Within DFT (LDA), the (001) surface of AgAl3 (C2/m) (4.8 Å film) is found to have a density of electronic states g(E) within roughly 0.2 eV on either side of the Fermi level of 0.371 states/eV per atom.
Within DFT (LDA), a neutral oxygen vacancy defect (next to 1 Sc, 1 Ta and 1 Y) in YScTa2O8 (P2) (24 atoms per supercell) is found to have a mean outward NN displacement Δr around the defect of -0.049 Å and a largest displacement of a host atom of 0.339 Å.
Within DFT-r2SCAN, LaTh3Zn2 (Fmm2) is found to have an a-axis lattice constant of 5.438 Å, a cell parameter along the b axis of 10.93 Å and a unit-cell parameter c of 10.99 Å.
A neutral carbon vacancy defect (5-fold site) in rhombohedral Al4C3 (28 atoms per supercell) was studied in DFT (LDA), where its mean outward NN displacement Δr around the defect equals 0.001 Å and its largest displacement of a host atom equals 0.257 Å.
Within DFT-PBEsol, TaNbO5 (Pmc2_1) is found to have an E_form of -2.75 eV per atom.
Within DFT-PBE, the (010) surface of Ga2AlSbAs2 (Imm2) (18.8 Å thick) is found to have an E_vac − E_VBM of 4.72 eV.
The (10-10) surface of hexagonal Na3Bi (P6_3/mmc) (4.7 Å thick) was studied in DFT-PBEsol, where its conduction band minimum below the vacuum level equals 2.53 eV.
Within DFT-PBE, a neutral phosphorus vacancy defect (site 2 of 2) in Al4P3As (P-4m2) (referenced to the elemental phases, 32 atoms per supercell, biaxial ε∥ = +1.5% in (001)) (remark: doubtful) is found to have a formation enthalpy of 4.18 eV.
MoWSi4 (P4/nmm) was studied in DFT-PBE, where its E_form equals -0.41 eV per atom.
Pd4Te5Se3 (R3) was studied in DFT-r2SCAN, where its density of electronic states g(E) within roughly 0.4 eV on either side of the Fermi level equals 0.549 states/eV per atom and its mixing energy relative to PdTe2 and PdSe2 in the Pa-3 structure equals 5.346 meV/atom.
The (11-20) surface of GaAl2Sb3 (P3m1) (8.7 Å thick) was studied in DFT-r2SCAN, where its conduction band minimum below the vacuum level equals 4.02 eV.
An ultrathin sheet of CdCl2 was studied in DFT-PBEsol, where its calculated largest spacing between adjacent energy levels near the Fermi level equals 3.954 eV and its calculated electronic gap between occupied and empty levels equals 3.954 eV.
Within DFT-r2SCAN, the (001) surface of alpha-Sr2CrO4 (I4/mmm) (6.3 Å thick) is found to have a surface energy per unit area of 0.70 J/m^2.
Silver on the gold site (2-fold site) in Au2P3 (C2/m) (1/12 substitution) was studied in DFT-PBE, where its a-axis lattice constant equals 5.975 Å, its cell parameter along the b axis equals 14.63 Å, its unit-cell parameter c equals 4.764 Å and its relative variation of the volume per atom equals 0.043 %.
Within DFT (LDA), Al2B3P5 (Cm) (remark: doubtful: it includes the strain energy of another functional's geometry) is found to have an E_form of -0.32 eV per atom.
Within DFT-PBE, the (11-20) surface of CuGaSSe (P3m1) (7.7 Å thick) is found to have a conduction band minimum below the vacuum level of 4.38 eV.
A neutral carbon vacancy defect (site 5 of 5) in TiSi4C5 (R3m) (relative to the pure elements, supercell of 40 atoms) was studied in rev-vdW-DF2 (remark: doubtful: it includes the strain energy of another functional's geometry), where its formation enthalpy equals 3.56 eV.
Within LAK, the (0001) surface of Rh2S3 (R-3c) (10.6 Å film) is found to have a conduction band minimum below the vacuum level of 4.81 eV.
Within DFT-PBE, a (10-10) film of Re3Co (about 9 Å thick, with W for the outermost Re) is found to have an E_vac − EF of 4.50 eV.
Within HSE06@PBE, the (001) surface of scheelite-type ZrGeO4 (7.9 Å thick) is found to have a calculated electronic band gap of 5.70 eV.
The (110) surface of TiVSi4 (F222) (4.0 Å film) was studied in DFT-PBEsol, where its mean nearest-neighbour (NN) spacing equals 2.482 Å, its vertical distance between the film's topmost and bottommost nuclei equals 2.336 Å and its minimum interatomic distance equals 2.428 Å.
Within r2SCAN+D3(BJ), an ultrathin sheet of α-MgCl2 (R-3m) (1-layer slab) is found to have a mean nearest-neighbour (NN) spacing of 2.494 Å, a geometric thickness (center to center of the outermost atoms) of 2.744 Å and an a-axis lattice constant of 3.607 Å.
The (001) surface of Ni3Sn4 (C2/m) (15.0 Å thick) was studied in DFT-PBEsol, where its E_vac − EF equals 4.36 eV.
Within DFT-PBEsol, the (110) surface of thortveitite-type In2Ge2O7 (15.7 Å thick) is found to have a conduction band minimum below the vacuum level of 5.81 eV.